Computed values

- In-Ga-Zn oxide (amorphous, 4:2:3 metal atomic ratio), O atom (bonded to 1 In and 2 Ga at 1.84 to 2.12 Å), defect-free quenched configuration #5: HSE06 on r2SCAN geometries (remark: such values missed their lab check; a learned potential made the glass) quadrupole coupling C_Q of ¹⁷O 5.58 MHz